Calculations on the initial uptake of (2,4-dimethylpentadienyl)(ethylcyclopentadienyl)ruthenium with no inhibitor on bare Ru(0001) versus amorphous SiO2 with 4.1 OH per nm² (precursor at 10 Pa) with transition-state theory on optB88-vdW//r2SCAN+rVV10 (no better than guessing on published processes) (remark: r2SCAN+rVV10 missed its lab check on sticking probabilities; first steps on ideal surfaces, not a film's selectivity; one patch of a glass that a learned potential made; the limits are for a further step that takes 1 s or no time; the slab has a lower form; this approach missed its lab check on selectivity; uptake on Ru(0001) may be too high; uptake on SiO2 is rough) yield a lower bound on the uptake rate on Ru(0001) relative to that on SiO2 at 150 °C, as log10 of 0.0 and an upper limit of the log10 uptake-rate ratio Ru(0001)/SiO2 at 150 °C of 4.3.